First-principles data

| crystal | space group | theory | energy relative to the ordered I$\bar{4}$2m structure [meV atom⁻¹] |
|---|---|---|---|
| ordered Hf$_{0.75}$Zr$_{0.25}$O$_2$ | No. 25 | SevenNet-0 (machine-learned potential) | 0.718 |